{"formula": "potassium tantalum oxide", "sg": "Pm3̄m", "xc": "optB88-vdW", "calculated band-gap energy [eV]": 2.1, "experiment": "band gap = 3.5 eV (n-type)"}
{"formula": "Al₃InSbAs₃", "sg": "Cm", "xc": "PBEsol", "K0 [GPa]": 63}
{"formula": "BiLi₂SbS₄", "sg": "Pmma", "xc": "vdW-DF-cx", "calculated band-gap energy [eV]": 0.0}
{"formula": "Al₂MgS₂Se₂", "sg": "R3̄m", "case": "-2.4% biaxial strain in the (0001) plane, other dimensions held", "xc": "PBE+D3(BJ)", "remark": "without LO-TO splitting", "maximum zone-center phonon frequency (no LO-TO splitting) [cm^-1]": 590}
{"formula": "Ga₂In₄As₃Sb₃", "sg": "Amm2", "case": "at 6 GPa", "xc": "PBEsol", "unit cell dimension a [Å]": 15.76, "b [Å]": 5.502, "c lattice constant [Å]": 5.992, "crystallographic density Dx [g/cm^3]": 7.599, "mean nearest-neighbour (NN) spacing [Å]": 2.718, "minimum first-shell distance around Sb [Å]": 2.679}
{"formula": "SnHfSr₂O₆", "sg": "I4/m", "case": "-3% uniaxial strain along [110]", "xc": "PBE0@PBE", "calculated Eg^dir [eV]": 6.489}
{"formula": "Ba2HfPbO6", "sg": "P4/mmm", "xc": "PBEsol", "crystallographic density Dx [g/cm^3]": 8.402, "mean nearest-neighbour (NN) spacing [Å]": 2.252, "unit cell dimension a [Å]": 5.950, "c lattice constant [Å]": 4.222, "avg. NN distance at the Hf site (6 neighbors) [Å]": 2.069}
{"formula": "TiSnBa₂O₆", "sg": "Fm3̄m", "xc": "rSCAN", "formation energy [eV atom⁻¹]": -3.0}
{"formula": "LiNa₂F₃", "sg": "P3̄m1", "case": "+2% biaxial strain in the (0001) plane", "xc": "PET-OMAD-S (machine-learned potential)", "mean atomic volume [Å^3/atom]": 11}
{"formula": "CuAu-I-type GaSb₀.₅As₀.₅", "case": "+1.5% biaxial strain in the (100) plane", "xc": "r²SCAN", "wavenumber of the lowest-lying optical phonon at the Brillouin zone centre (negative if imaginary) [cm^-1]": 68.04}
{"formula": "zirconium orthogermanate", "sg": "P4̄m2", "xc": "optB88-vdW", "remark": "doubtful", "mh* (harmonic average over directions) [m0]": 1.628}
{"formula": "Al₅CuMoW", "sg": "P4/mmm", "xc": "SevenNet-l3i5 (machine-learned potential)", "wavenumber of the lowest-lying optical phonon at the Brillouin zone centre (negative if imaginary) [cm^-1]": 58.07}
{"formula": "TiHfSr₂O₆", "sg": "Fm3̄m", "case": "+1.6% biaxial strain in the (111) plane", "xc": "PBE", "mean atomic volume [Å^3/atom]": 13}
{"formula": "orthorhombic tridymite (silicon dioxide)", "sg": "C222₁", "case": "+1% biaxial strain in the (001) plane", "xc": "non-SCC DFTB (tight binding)", "strain-induced change in total energy [meV per atom]": 0.649, "mean in-plane stress σ∥ (positive = tensile) [GPa]": 0.752}
{"formula": "ordered W₀.₅Mo₀.₅O₃", "sg": "Cmcm", "case": "-4.5% biaxial strain in the (001) plane", "xc": "LDA", "strain-induced change in total energy [meV per atom]": 96.77, "mean in-plane stress σ∥ (positive = tensile) [GPa]": -27.97}
{"formula": "CuIrMn₂", "sg": "Pmmm", "case": "+2.4% uniaxial strain along [100]", "xc": "PBE", "net spin moment [μB per atom]": 0.0}